Relaxed structures from a DFT study of interstitial H near the interface of pseudomorphic In0.5Ga0.5P on GaAs(001)

They can include metastable forms and reference structures, such as a clean host or a free molecule. Learned potentials proposed many of the starting structures, and made any amorphous part.

A periodic cell (As48Ga76HIn20P48, charge -1), relaxed in r2SCAN:
193
Lattice="11.3359 0 0 0 11.3359 0 0 0 33.8213" pbc="T T T"
Ga 2.831 2.838 0.625
Ga 8.499 2.837 0.625
Ga 2.831 8.505 0.625
Ga 8.499 8.505 0.624
Ga 5.665 0.003 0.659
Ga 11.333 0.003 0.658
Ga 5.665 5.671 0.658
Ga 11.333 5.671 0.658
As 1.403 1.442 2.059
As 7.072 1.441 2.06
As 4.26 4.232 2.06
As 9.928 4.232 2.06
As 1.404 7.109 2.06
As 7.071 7.109 2.059
As 4.26 9.9 2.06
As 9.927 9.9 2.06
Ga 2.832 0.003 3.453
Ga 8.5 0.003 3.453
Ga 5.666 2.837 3.494
Ga 11.334 2.837 3.495
Ga 2.832 5.671 3.453
Ga 8.5 5.671 3.453
Ga 5.666 8.505 3.495
Ga 11.334 8.505 3.494
As 4.245 1.412 4.889
As 9.913 1.412 4.89
As 1.42 4.261 4.89
As 7.088 4.261 4.889
As 4.245 7.079 4.889
As 9.912 7.08 4.89
As 1.42 9.93 4.889
As 7.089 9.929 4.89
Ga -0.001 0.003 6.31
Ga 5.667 0.003 6.309
Ga 2.833 2.837 6.307
Ga 8.501 2.837 6.306
Ga -0.001 5.671 6.309
Ga 5.667 5.671 6.31
Ga 2.833 8.504 6.305
Ga 8.501 8.505 6.307
As 1.416 1.421 7.723
As 7.084 1.421 7.722
As 4.251 4.252 7.722
As 9.919 4.252 7.721
As 1.416 7.089 7.722
As 7.084 7.089 7.722
As 4.251 9.919 7.72
As 9.919 9.92 7.722
Ga 2.835 0.001 9.141
Ga 8.502 0.003 9.143
Ga -0.001 2.837 9.142
Ga 5.668 2.836 9.142
Ga 2.833 5.67 9.143
Ga 8.502 5.67 9.142
Ga 0 8.505 9.142
Ga 5.667 8.505 9.141
As 4.253 1.419 10.553
As 9.92 1.422 10.555
As 1.415 4.252 10.555
As 7.085 4.251 10.554
As 4.252 7.09 10.554
As 9.921 7.089 10.553
As 1.418 9.919 10.554
As 7.083 9.92 10.553
Ga 0.005 0.005 11.973
Ga 5.671 0.004 11.976
Ga 2.832 2.832 11.976
Ga 8.502 2.837 11.981
Ga 0 5.672 11.976
Ga 5.669 5.671 11.972
Ga 2.834 8.503 11.981
Ga 8.501 8.504 11.975
As 1.422 1.413 13.39
As 7.093 1.411 13.391
As 4.247 4.257 13.378
As 9.914 4.263 13.388
As 1.423 7.077 13.39
As 7.093 7.077 13.385
As 4.248 9.93 13.385
As 9.916 9.929 13.377
Ga 2.838 0.001 14.835
Ga 8.518 0.004 14.831
Ga 5.665 2.837 14.789
Ga 11.334 2.84 14.795
Ga 2.834 5.654 14.828
Ga 8.503 5.67 14.837
Ga 5.671 8.505 14.784
Ga 11.334 8.509 14.786
As 9.94 1.438 16.226
As 4.255 1.456 16.217
As 1.412 4.222 16.225
As 7.072 4.231 16.221
As 4.267 7.095 16.198
As 9.932 7.112 16.22
As 1.39 9.911 16.21
As 7.088 9.897 16.205
Ga 5.676 0.008 17.59
Ga 0.002 5.664 17.622
Ga 5.671 5.675 17.63
Ga 2.825 8.494 17.61
Ga 0.059 0.061 17.665
Ga 2.784 2.785 17.702
Ga 8.506 2.833 17.659
Ga 8.503 8.503 17.666
P 4.226 9.958 18.842
P 7.139 1.33 18.948
P 4.183 4.337 18.927
P 1.477 7.005 18.936
P 9.878 10.022 18.923
P 1.577 1.238 19.04
P 9.88 4.323 18.951
P 7.149 6.997 18.96
In 0.058 2.786 20.311
In 5.671 2.863 20.349
In 11.323 8.504 20.344
Ga 8.526 0.001 20.384
Ga 2.838 5.667 20.386
Ga 8.515 5.661 20.381
In 5.655 8.534 20.374
Ga 3.218 10.996 20.743
H 4.307 10.084 21.672
P 9.796 1.458 21.776
P 4.138 1.559 21.846
P 7.223 4.244 21.792
P 1.522 4.254 21.782
P 4.113 7.096 21.789
P 9.789 7.1 21.787
P 7.258 9.907 21.784
P 1.474 9.857 21.852
In 5.616 11.303 23.141
In 11.313 0.026 23.203
Ga 8.491 2.823 23.222
Ga 2.817 2.904 23.238
In 5.664 5.674 23.188
In 11.324 5.672 23.196
Ga 2.812 8.488 23.238
Ga 8.519 8.513 23.216
P 1.535 1.433 24.63
P 7.191 1.386 24.615
P 9.79 4.251 24.631
P 7.202 7.096 24.625
P 9.803 9.927 24.648
P 4.138 4.278 24.659
P 1.527 7.06 24.658
P 4.113 9.918 24.652
Ga 2.828 0.006 26.048
Ga 8.493 0.009 26.043
In 5.677 2.819 26.035
Ga 8.493 5.672 26.037
In 11.33 2.838 26.053
Ga 2.831 5.672 26.071
In 0.001 8.502 26.058
In 5.663 8.51 26.053
P 4.132 1.414 27.473
P 9.798 1.41 27.477
P 1.527 4.258 27.485
P 7.194 4.261 27.467
P 4.134 7.084 27.486
P 9.794 7.077 27.473
P 1.526 9.937 27.48
P 7.198 9.933 27.477
In 5.662 0.004 28.912
In 11.328 0.004 28.919
Ga 2.831 2.834 28.87
Ga 8.497 2.84 28.862
In 5.665 5.667 28.914
In 11.329 5.672 28.915
Ga 2.831 8.512 28.87
Ga 8.496 8.504 28.866
P 1.545 1.443 30.317
P 7.212 1.446 30.311
P 4.116 4.228 30.315
P 9.782 4.229 30.314
P 1.544 7.115 30.313
P 7.212 7.111 30.313
P 4.117 9.9 30.318
P 9.781 9.895 30.315
Ga 2.831 0.004 31.709
Ga 8.496 0.004 31.704
In 5.665 2.837 31.749
In 11.332 2.837 31.748
Ga 2.83 5.672 31.704
Ga 8.498 5.671 31.706
In 5.665 8.504 31.748
In 11.332 8.505 31.749
P 4.187 1.331 33.157
P 9.854 1.33 33.154
P 1.475 4.344 33.154
P 7.143 4.343 33.155
P 4.186 6.998 33.154
P 9.855 6.998 33.155
P 1.475 10.011 33.156
P 7.142 10.012 33.155

A periodic cell (As48Ga76HIn20P48, charge -1), relaxed in r2SCAN:
193
Lattice="11.3359 0 0 0 11.3359 0 0 0 33.8213" pbc="T T T"
Ga 2.835 2.83 0.624
Ga 8.503 2.829 0.626
Ga 2.836 8.498 0.627
Ga 8.502 8.498 0.624
Ga 0.001 5.663 0.658
Ga 5.668 5.664 0.659
Ga 0.001 11.333 0.66
Ga 5.669 11.331 0.658
As 1.406 1.435 2.06
As 7.074 1.434 2.06
As 4.262 4.225 2.06
As 9.93 4.225 2.06
As 1.406 7.102 2.06
As 7.074 7.102 2.06
As 4.263 9.893 2.061
As 9.929 9.893 2.06
Ga -0.001 2.829 3.494
Ga 5.667 2.829 3.494
Ga 2.833 5.662 3.452
Ga 8.501 5.663 3.452
Ga 5.667 8.496 3.494
Ga 11.335 8.496 3.494
Ga 2.833 11.331 3.453
Ga 8.501 11.33 3.452
As 4.244 1.404 4.889
As 9.912 1.404 4.888
As 1.42 4.253 4.889
As 7.088 4.253 4.889
As 4.244 7.071 4.889
As 9.912 7.072 4.889
As 1.42 9.921 4.889
As 7.088 9.921 4.889
Ga 2.831 2.828 6.305
Ga 8.499 2.828 6.305
Ga 5.665 5.662 6.308
Ga 11.333 5.661 6.308
Ga 2.831 8.495 6.304
Ga 8.498 8.496 6.304
Ga 5.665 11.329 6.308
Ga 11.332 11.33 6.308
As 1.412 1.413 7.72
As 7.081 1.412 7.72
As 4.248 4.243 7.72
As 9.916 4.243 7.72
As 1.413 7.078 7.719
As 7.08 7.081 7.72
As 4.248 9.911 7.72
As 9.915 9.911 7.719
Ga 5.664 2.827 9.138
Ga 11.331 2.827 9.141
Ga 2.83 5.66 9.141
Ga 8.498 5.661 9.139
Ga 5.663 8.495 9.141
Ga 11.331 8.493 9.135
Ga 2.828 11.328 9.138
Ga 8.496 11.329 9.141
As 4.246 1.411 10.549
As 7.079 4.242 10.55
As 1.409 9.908 10.546
As 9.914 1.411 10.552
As 1.411 4.242 10.554
As 4.247 7.079 10.553
As 9.915 7.08 10.551
As 7.078 9.911 10.554
Ga 2.829 2.823 11.975
Ga 8.496 2.828 11.975
Ga 5.664 5.66 11.971
Ga 11.33 5.662 11.972
Ga 2.824 8.494 11.972
Ga 8.497 8.495 11.976
Ga 5.659 11.329 11.971
Ga 11.329 11.323 11.968
As 1.415 1.393 13.378
As 7.082 1.404 13.381
As 4.241 4.251 13.381
As 9.908 4.253 13.383
As 1.414 7.071 13.384
As 7.085 7.069 13.384
As 4.234 9.919 13.38
As 9.907 9.92 13.386
Ga 5.662 2.828 14.785
Ga 11.333 2.821 14.776
Ga 2.828 5.658 14.824
Ga 8.5 5.665 14.832
Ga 5.66 8.499 14.778
Ga 11.326 8.493 14.791
Ga 2.819 11.32 14.83
Ga 8.49 11.33 14.827
As 4.253 1.429 16.206
As 9.922 1.433 16.207
As 1.394 4.22 16.2
As 7.069 4.224 16.216
As 4.257 7.101 16.205
As 9.923 7.1 16.224
As 1.393 9.886 16.223
As 7.066 9.887 16.208
Ga 2.822 2.83 17.636
Ga 0.005 5.665 17.627
Ga 5.664 5.672 17.617
Ga 5.658 11.323 17.609
Ga 11.299 11.314 17.625
Ga 8.502 2.83 17.654
Ga 2.812 8.466 17.658
Ga 8.506 8.51 17.67
P 1.454 1.332 18.916
P 7.132 1.326 18.93
P 4.192 4.328 18.924
P 9.859 4.335 18.946
P 7.133 7.004 18.946
P 4.179 9.991 18.925
P 1.446 6.991 18.95
P 9.871 9.969 18.964
Ga 2.871 0.06 20.343
Ga 2.815 5.653 20.35
In 11.333 2.825 20.364
In 5.696 2.864 20.35
Ga 8.526 5.701 20.395
In 5.647 8.5 20.368
Ga 8.491 11.311 20.351
In 0.212 8.681 20.501
P 9.829 7.149 21.74
P 9.745 1.436 21.767
P 4.168 1.483 21.775
P 1.543 4.234 21.787
P 7.231 4.258 21.791
P 4.104 7.069 21.777
P 7.208 9.898 21.786
P 1.832 10.211 22.107
H 2.659 11.07 23.021
In 5.668 0.008 23.189
In 11.249 0.051 23.241
Ga 2.843 2.837 23.216
Ga 8.489 2.841 23.218
In 5.662 5.662 23.192
In 11.311 5.682 23.164
Ga 8.506 8.471 23.193
Ga 2.877 8.443 23.282
P 1.543 1.43 24.642
P 7.208 1.413 24.637
P 9.809 4.248 24.626
P 4.133 4.255 24.641
P 1.527 7.045 24.647
P 7.202 7.077 24.628
P 9.768 9.901 24.64
P 4.177 9.92 24.664
Ga 2.848 0.003 26.039
Ga 8.507 5.663 26.032
In 0.008 8.505 26.044
In 0.019 2.847 26.058
In 5.67 2.831 26.054
Ga 2.835 5.655 26.063
In 5.693 8.501 26.073
Ga 8.497 11.332 26.056
P 4.139 1.409 27.485
P 9.812 1.41 27.47
P 1.538 4.264 27.501
P 7.208 4.26 27.471
P 4.141 7.071 27.48
P 9.807 7.074 27.467
P 1.542 9.929 27.47
P 7.215 9.928 27.5
In 5.669 0 28.922
Ga 2.839 2.831 28.878
Ga 8.507 2.83 28.863
In 5.673 5.662 28.916
In 11.333 5.675 28.921
Ga 2.837 8.499 28.865
Ga 8.515 8.496 28.874
In 0.005 11.334 28.909
P 1.551 1.436 30.317
P 7.222 1.441 30.316
P 4.125 4.224 30.321
P 9.788 4.224 30.314
P 1.552 7.112 30.318
P 7.221 7.105 30.315
P 4.119 9.891 30.316
P 9.798 9.892 30.317
In 0.002 2.83 31.747
Ga 2.837 5.666 31.706
Ga 8.503 5.663 31.707
In 5.67 8.498 31.747
Ga 2.835 11.331 31.708
Ga 8.507 11.333 31.705
In 5.673 2.829 31.752
In 0.005 8.501 31.755
P 4.192 1.323 33.156
P 9.86 1.324 33.156
P 1.479 4.337 33.154
P 7.148 4.337 33.158
P 4.192 6.993 33.156
P 9.86 6.992 33.156
P 1.481 10.006 33.161
P 7.148 10.005 33.154

A periodic cell (As48Ga76HIn20P48, net moment 1 μB), relaxed in r2SCAN:
193
Lattice="11.3359 0 0 0 11.3359 0 0 0 33.8213" pbc="T T T"
Ga 8.492 2.846 0.634
Ga 2.821 2.852 0.641
Ga 2.824 8.516 0.634
Ga 8.492 8.515 0.638
Ga 5.658 0.013 0.671
Ga 11.326 0.014 0.67
Ga 5.658 5.681 0.67
Ga 11.326 5.681 0.67
As 1.398 1.449 2.068
As 7.068 1.448 2.067
As 4.255 4.241 2.069
As 9.924 4.238 2.066
As 1.4 7.116 2.067
As 7.067 7.115 2.068
As 4.255 9.906 2.067
As 9.924 9.906 2.068
Ga 2.827 0.007 3.458
Ga 8.496 0.006 3.458
Ga 5.661 2.841 3.5
Ga 11.329 2.841 3.501
Ga 2.827 5.676 3.459
Ga 8.496 5.674 3.458
Ga 5.661 8.508 3.5
Ga 11.33 8.508 3.5
As 4.243 1.411 4.893
As 9.911 1.411 4.893
As 1.419 4.261 4.893
As 7.087 4.261 4.893
As 4.244 7.079 4.893
As 9.911 7.079 4.893
As 1.419 9.929 4.893
As 7.087 9.929 4.893
Ga 5.666 -0.001 6.308
Ga 11.333 -0.001 6.309
Ga 2.831 2.833 6.306
Ga 8.5 2.833 6.304
Ga 5.665 5.667 6.309
Ga 11.333 5.667 6.309
Ga 2.831 8.501 6.304
Ga 8.499 8.501 6.305
As 1.417 1.413 7.721
As 7.087 1.413 7.719
As 4.253 4.245 7.721
As 9.921 4.244 7.72
As 1.418 7.081 7.72
As 7.085 7.081 7.721
As 4.253 9.91 7.718
As 9.921 9.913 7.721
Ga 0.001 2.827 9.135
Ga 5.672 2.826 9.132
Ga 2.835 5.661 9.136
Ga 8.503 5.659 9.133
Ga 0.002 8.494 9.133
Ga 5.668 8.494 9.135
Ga 2.835 11.325 9.132
Ga 8.503 11.329 9.136
As 4.261 1.401 10.541
As 1.421 4.237 10.548
As 7.09 4.236 10.548
As 9.925 7.074 10.545
As 1.422 9.904 10.548
As 7.088 9.906 10.548
As 9.924 1.408 10.55
As 4.256 7.075 10.551
Ga 2.844 2.812 11.952
Ga 8.507 2.821 11.968
Ga 0.003 5.655 11.96
Ga 5.673 5.652 11.96
Ga 2.838 8.488 11.968
Ga 8.507 8.486 11.959
Ga 0.006 11.321 11.96
Ga 5.673 11.321 11.962
As 1.439 1.39 13.369
As 7.097 1.391 13.379
As 4.256 4.228 13.367
As 9.922 4.244 13.38
As 1.427 7.057 13.378
As 7.101 7.057 13.372
As 4.254 9.91 13.38
As 9.921 9.906 13.371
Ga 0.023 2.816 14.759
Ga 5.678 2.815 14.774
Ga 2.839 5.627 14.797
Ga 8.509 5.652 14.819
Ga 0.002 8.482 14.77
Ga 5.678 8.477 14.765
Ga 2.842 11.316 14.818
Ga 8.513 11.313 14.809
As 4.271 1.421 16.211
As 9.963 1.413 16.18
As 1.412 4.207 16.211
As 7.087 4.206 16.21
As 4.278 7.051 16.173
As 9.94 7.086 16.213
As 1.412 9.87 16.201
As 7.088 9.869 16.198
Ga 2.842 2.814 17.648
Ga 8.551 2.81 17.61
Ga 0.006 5.644 17.619
Ga 5.675 5.642 17.61
Ga 2.84 8.427 17.587
Ga 8.511 8.481 17.645
Ga 0.01 11.314 17.603
Ga 5.683 11.308 17.593
P 1.477 1.311 18.938
P 7.202 1.305 18.879
P 9.878 4.308 18.947
P 1.48 6.978 18.937
P 7.147 6.975 18.937
P 4.206 9.905 18.852
P 9.878 9.984 18.935
P 4.192 4.324 18.95
In 5.76 2.836 20.264
Ga 2.828 11.199 20.256
In 0.018 2.818 20.383
Ga 8.505 5.647 20.381
Ga 2.837 5.669 20.399
In 0.006 8.482 20.36
In 5.677 8.483 20.351
Ga 8.52 11.323 20.368
P 4.412 1.088 21.448
P 9.779 1.432 21.791
P 7.198 4.234 21.797
P 1.517 4.277 21.815
P 4.116 7.111 21.796
P 9.784 7.09 21.785
P 1.543 9.904 21.783
P 7.261 9.858 21.768
H 3.613 2.014 22.398
In 0.007 0.024 23.2
Ga 8.493 2.84 23.227
In 5.656 5.684 23.209
In 11.314 5.695 23.22
Ga 2.824 8.514 23.231
Ga 8.524 8.491 23.221
In 5.745 11.247 23.212
Ga 2.689 3.066 23.469
P 7.175 1.438 24.633
P 9.78 4.266 24.643
P 7.193 7.106 24.637
P 4.113 9.945 24.639
P 9.795 9.944 24.63
P 1.477 1.448 24.697
P 1.517 7.115 24.651
P 4.126 4.377 24.752
Ga 2.818 0.034 26.071
Ga 8.486 0.024 26.052
In 5.647 2.855 26.082
In 11.285 2.863 26.116
Ga 8.483 5.687 26.058
Ga 2.817 5.766 26.134
In 5.652 8.525 26.069
In 11.319 8.536 26.075
P 4.119 1.429 27.494
P 9.759 1.423 27.508
P 1.514 4.297 27.496
P 7.186 4.284 27.488
P 4.128 7.146 27.538
P 9.788 7.094 27.48
P 1.52 9.959 27.491
P 7.189 9.953 27.478
In 5.659 0.02 28.934
In 11.317 0.025 28.935
Ga 2.814 2.863 28.887
Ga 8.472 2.857 28.899
In 5.656 5.692 28.94
In 11.316 5.696 28.943
Ga 8.489 8.522 28.877
Ga 2.818 8.557 28.915
P 1.533 1.466 30.325
P 7.195 1.462 30.336
P 4.106 4.247 30.326
P 9.77 4.247 30.329
P 1.534 7.138 30.331
P 7.207 7.133 30.326
P 4.111 9.933 30.345
P 9.774 9.91 30.323
Ga 2.82 0.032 31.73
Ga 8.489 0.016 31.72
Ga 2.82 5.689 31.72
Ga 8.489 5.688 31.723
In 5.648 2.853 31.772
In 11.321 2.854 31.766
In 5.657 8.52 31.767
In 11.319 8.522 31.77
P 4.176 1.348 33.176
P 9.848 1.341 33.164
P 1.468 4.357 33.165
P 7.135 4.357 33.166
P 4.18 7.01 33.164
P 9.847 7.01 33.168
P 1.467 10.027 33.166
P 7.137 10.023 33.167

A periodic cell (As48Ga76HIn20P48, net moment 1 μB), relaxed in r2SCAN:
193
Lattice="11.3359 0 0 0 11.3359 0 0 0 33.8213" pbc="T T T"
Ga 2.838 2.847 0.637
Ga 8.506 2.843 0.633
Ga 2.837 8.512 0.633
Ga 8.505 8.512 0.636
Ga 0.004 0.009 0.668
Ga 5.674 0.009 0.671
Ga 0.005 5.677 0.669
Ga 5.671 5.677 0.668
As 1.409 1.447 2.066
As 7.078 1.447 2.067
As 4.266 4.238 2.068
As 9.933 4.236 2.066
As 1.41 7.114 2.066
As 7.076 7.114 2.066
As 4.266 9.904 2.066
As 9.933 9.905 2.066
Ga 2.833 0.003 3.456
Ga 8.502 0.003 3.457
Ga -0.001 2.837 3.499
Ga 5.668 2.837 3.499
Ga 2.833 5.672 3.457
Ga 8.501 5.671 3.456
Ga -0.001 8.505 3.498
Ga 5.667 8.505 3.499
As 4.245 1.41 4.891
As 9.912 1.41 4.891
As 1.421 4.26 4.891
As 7.089 4.26 4.892
As 4.245 7.077 4.891
As 9.913 7.078 4.892
As 1.421 9.928 4.891
As 7.089 9.928 4.891
Ga 2.829 2.831 6.304
Ga 8.497 2.83 6.304
Ga 5.663 5.665 6.307
Ga 11.331 5.665 6.308
Ga 2.829 8.497 6.303
Ga 8.497 8.499 6.304
Ga 5.663 11.332 6.307
Ga 11.33 11.332 6.306
As 1.409 1.413 7.717
As 7.079 1.413 7.72
As 4.246 4.244 7.72
As 9.915 4.244 7.719
As 1.412 7.081 7.72
As 7.079 7.081 7.719
As 4.246 9.91 7.717
As 9.914 9.913 7.72
Ga 5.659 2.824 9.133
Ga 11.327 2.824 9.133
Ga 2.825 5.658 9.135
Ga 8.493 5.658 9.131
Ga 5.659 8.492 9.133
Ga 11.327 8.493 9.133
Ga 2.822 11.323 9.128
Ga 8.493 11.327 9.135
As 4.238 1.402 10.539
As 9.911 1.408 10.549
As 1.406 4.236 10.548
As 7.076 4.239 10.546
As 4.243 7.075 10.549
As 9.91 7.075 10.544
As 1.407 9.905 10.548
As 7.073 9.905 10.548
Ga 2.82 2.809 11.958
Ga 8.489 2.821 11.965
Ga 5.658 5.653 11.961
Ga 11.322 5.653 11.957
Ga 2.821 8.486 11.965
Ga 8.489 8.485 11.961
Ga 5.647 11.32 11.955
Ga 11.323 11.32 11.961
As 1.407 1.391 13.379
As 7.066 1.394 13.366
As 4.237 4.228 13.364
As 9.901 4.247 13.378
As 1.408 7.056 13.374
As 7.081 7.06 13.378
As 4.232 9.909 13.379
As 9.898 9.909 13.373
Ga 5.657 2.816 14.774
Ga 11.317 2.816 14.771
Ga 2.82 5.626 14.791
Ga 8.49 5.652 14.822
Ga 5.654 8.481 14.769
Ga 11.318 8.479 14.765
Ga 2.814 11.312 14.815
Ga 8.47 11.317 14.794
As 4.248 1.418 16.203
As 9.882 1.425 16.181
As 1.393 4.206 16.205
As 7.061 4.21 16.215
As 4.255 7.049 16.172
As 9.919 7.089 16.214
As 1.382 9.87 16.2
As 7.06 9.878 16.203
Ga 2.818 2.804 17.637
Ga 5.655 5.647 17.613
Ga 11.326 5.643 17.61
Ga 2.816 8.427 17.586
Ga 8.485 8.486 17.644
Ga 5.649 11.314 17.6
Ga 11.277 11.316 17.564
Ga 8.487 2.816 17.651
P 1.404 1.302 18.876
P 7.115 1.315 18.949
P 4.178 4.312 18.942
P 9.865 4.317 18.948
P 1.461 6.976 18.936
P 7.134 6.986 18.944
P 4.183 9.903 18.854
P 9.842 9.991 18.935
Ga 2.692 11.145 20.165
In 11.322 8.486 20.345
In 0.007 2.812 20.368
In 5.75 2.921 20.354
Ga 2.828 5.655 20.385
Ga 8.534 5.69 20.383
In 5.656 8.488 20.36
Ga 8.493 11.331 20.383
H 3.595 0.899 21.19
P 9.783 1.427 21.792
P 1.55 4.229 21.803
P 7.276 4.29 21.806
P 4.12 7.085 21.791
P 9.796 7.114 21.801
P 1.524 9.871 21.782
P 7.203 9.904 21.789
P 4.452 1.789 22.173
In 0.022 0.018 23.191
Ga 8.527 2.849 23.238
In 0.012 5.685 23.207
In 5.688 5.685 23.213
Ga 2.84 8.499 23.216
Ga 8.512 8.521 23.231
In 5.764 11.323 23.314
Ga 2.841 2.969 23.362
P 1.545 1.44 24.643
P 9.822 4.27 24.647
P 1.543 7.106 24.646
P 7.215 7.111 24.646
P 4.132 9.924 24.637
P 9.82 9.946 24.637
P 7.272 1.444 24.7
P 4.156 4.356 24.732
Ga 2.843 0.019 26.058
Ga 8.559 0.026 26.094
In 0.016 2.856 26.083
In 5.685 2.856 26.081
Ga 2.847 5.747 26.117
Ga 8.515 5.688 26.06
In 0.008 8.525 26.067
In 5.679 8.525 26.078
P 4.145 1.423 27.481
P 9.839 1.432 27.518
P 1.547 4.293 27.494
P 7.219 4.286 27.492
P 4.153 7.129 27.527
P 9.815 7.094 27.483
P 1.544 9.951 27.485
P 7.223 9.954 27.485
In 5.682 0.02 28.93
Ga 2.846 2.855 28.881
Ga 8.516 2.857 28.892
In 0.007 5.689 28.938
In 5.683 5.687 28.941
Ga 2.843 8.543 28.904
Ga 8.513 8.519 28.882
In 0.026 0.016 28.952
P 1.569 1.465 30.333
P 7.226 1.462 30.325
P 4.131 4.242 30.324
P 9.798 4.247 30.332
P 1.556 7.133 30.327
P 7.23 7.131 30.329
P 4.133 9.925 30.336
P 9.799 9.908 30.325
Ga 2.847 0.023 31.73
Ga 8.509 0.013 31.717
Ga 2.84 5.684 31.717
Ga 8.509 5.685 31.724
In 0.008 2.849 31.766
In 5.675 2.847 31.765
In 0.005 8.515 31.769
In 5.675 8.517 31.766
P 4.2 1.344 33.173
P 9.864 1.339 33.162
P 1.486 4.355 33.164
P 7.152 4.354 33.165
P 4.196 7.007 33.163
P 9.864 7.008 33.169
P 1.486 10.023 33.164
P 7.154 10.023 33.164

A periodic cell (As48Ga76HIn20P48, net moment 1 μB), relaxed in r2SCAN:
193
Lattice="11.3359 0 0 0 11.3359 0 0 0 33.8213" pbc="T T T"
Ga 2.832 2.836 0.629
Ga 8.5 2.838 0.629
Ga 2.833 8.506 0.631
Ga 8.5 8.504 0.629
Ga -0.001 0.003 0.663
Ga 5.666 0.003 0.663
Ga 5.667 5.67 0.663
Ga 11.333 5.671 0.662
As 1.405 1.44 2.063
As 7.073 1.441 2.062
As 4.261 4.231 2.062
As 9.929 4.231 2.062
As 1.405 7.108 2.062
As 7.073 7.108 2.063
As 4.261 9.9 2.063
As 9.93 9.899 2.062
Ga 2.833 0.001 3.456
Ga 8.501 0.001 3.454
Ga 5.667 2.835 3.497
Ga 11.335 2.835 3.496
Ga 2.833 5.669 3.454
Ga 8.501 5.669 3.455
Ga -0.001 8.503 3.497
Ga 5.667 8.503 3.496
As 4.246 1.409 4.892
As 9.914 1.409 4.891
As 1.422 4.259 4.891
As 7.09 4.259 4.891
As 4.246 7.077 4.891
As 9.914 7.077 4.891
As 1.421 9.927 4.891
As 7.09 9.927 4.891
Ga -0.001 -0.001 6.309
Ga 2.833 2.833 6.305
Ga 8.501 2.833 6.305
Ga -0.001 5.667 6.309
Ga 5.667 5.667 6.308
Ga 2.833 8.501 6.305
Ga 8.501 8.501 6.305
Ga 5.668 11.335 6.309
As 1.416 1.416 7.722
As 7.085 1.416 7.722
As 4.252 4.248 7.722
As 9.92 4.247 7.722
As 1.416 7.084 7.722
As 7.084 7.084 7.722
As 4.252 9.915 7.722
As 9.919 9.915 7.722
Ga 0 2.831 9.138
Ga 5.668 2.831 9.137
Ga 2.834 5.665 9.138
Ga 8.502 5.665 9.138
Ga -0.001 8.499 9.137
Ga 5.668 8.499 9.138
Ga 2.834 11.333 9.138
Ga 8.502 11.333 9.138
As 4.252 1.415 10.553
As 9.92 1.414 10.553
As 1.417 4.245 10.553
As 7.084 4.245 10.553
As 4.252 7.082 10.553
As 9.92 7.083 10.553
As 1.416 9.913 10.552
As 7.085 9.913 10.553
Ga 2.834 2.829 11.972
Ga 8.502 2.829 11.97
Ga 0 5.664 11.967
Ga 5.668 5.662 11.967
Ga 2.833 8.496 11.97
Ga 8.502 8.497 11.972
Ga 0 11.33 11.967
Ga 5.669 11.332 11.966
As 1.423 1.402 13.384
As 7.091 1.403 13.385
As 4.247 4.253 13.385
As 9.914 4.254 13.382
As 1.422 7.071 13.385
As 7.091 7.071 13.384
As 4.246 9.922 13.38
As 9.915 9.921 13.385
Ga -0.001 2.827 14.775
Ga 5.669 2.827 14.78
Ga 2.834 5.661 14.823
Ga 8.503 5.661 14.822
Ga 0 8.495 14.78
Ga 5.666 8.497 14.774
Ga 2.836 11.328 14.821
Ga 8.503 11.33 14.823
As 4.265 1.429 16.213
As 9.933 1.433 16.213
As 1.405 4.218 16.211
As 7.075 4.221 16.214
As 4.264 7.102 16.211
As 9.931 7.099 16.214
As 1.409 9.888 16.213
As 7.07 9.889 16.21
Ga 2.833 2.821 17.643
Ga 8.504 2.826 17.649
Ga 0 5.656 17.613
Ga 5.67 5.664 17.61
Ga 2.835 8.491 17.649
Ga 8.496 8.493 17.642
Ga 0.005 11.33 17.611
Ga 5.67 11.327 17.617
P 1.476 1.322 18.943
P 7.142 1.326 18.942
P 4.194 4.328 18.924
P 9.865 4.326 18.943
P 1.472 6.987 18.937
P 7.14 6.992 18.943
P 4.196 9.994 18.943
P 9.858 9.998 18.923
In 5.663 2.836 20.346
In 11.32 8.492 20.335
In 0.002 2.823 20.359
Ga 2.832 5.644 20.367
Ga 8.502 5.658 20.38
In 5.665 8.493 20.36
Ga 2.837 11.323 20.385
Ga 8.515 11.331 20.37
P 4.136 1.429 21.779
P 9.794 1.421 21.789
P 1.553 4.221 21.786
P 7.219 4.224 21.783
P 4.131 7.058 21.771
P 9.795 7.085 21.781
P 1.527 9.879 21.762
P 7.248 9.878 21.771
In 5.764 0.031 23.155
Ga 2.84 2.819 23.225
Ga 8.514 2.833 23.218
In 0 5.65 23.19
In 5.68 5.65 23.203
Ga 2.794 8.418 23.17
Ga 8.519 8.483 23.222
In 0.01 11.325 23.198
H 3.106 10.992 23.587
P 3.938 10.113 24.434
P 1.514 1.432 24.644
P 7.229 1.427 24.649
P 4.133 4.245 24.632
P 9.791 4.261 24.631
P 1.525 7.058 24.637
P 7.196 7.091 24.627
P 9.804 9.916 24.63
Ga 8.493 5.678 26.046
In 5.637 8.546 26.012
Ga 2.789 0.05 26.134
In 5.665 2.832 26.062
In 11.321 2.853 26.06
Ga 2.834 5.658 26.056
In 0.004 8.503 26.057
Ga 8.515 11.332 26.06
P 4.143 1.425 27.509
P 9.804 1.413 27.48
P 1.53 4.265 27.482
P 7.197 4.268 27.471
P 4.126 7.094 27.457
P 9.8 7.079 27.47
P 1.518 9.925 27.502
P 7.196 9.933 27.466
In 11.325 0.009 28.94
Ga 8.497 2.839 28.872
Ga 2.831 2.851 28.892
In 5.664 5.686 28.907
In 11.332 5.675 28.923
Ga 2.833 8.498 28.883
Ga 8.498 8.507 28.867
In 5.677 11.333 28.933
P 1.547 1.449 30.322
P 7.217 1.449 30.32
P 4.122 4.244 30.317
P 9.785 4.23 30.313
P 1.544 7.113 30.32
P 7.214 7.116 30.31
P 4.119 9.895 30.317
P 9.779 9.896 30.321
Ga 2.834 0.003 31.713
Ga 8.499 0.005 31.716
Ga 2.832 5.675 31.717
Ga 8.498 5.672 31.707
In 5.665 2.842 31.754
In 11.332 2.84 31.758
In 5.668 8.504 31.757
In 11.333 8.508 31.758
P 4.19 1.332 33.156
P 9.857 1.33 33.159
P 1.477 4.344 33.158
P 7.145 4.345 33.156
P 4.189 7 33.16
P 9.855 6.998 33.156
P 1.478 10.012 33.159
P 7.144 10.012 33.159
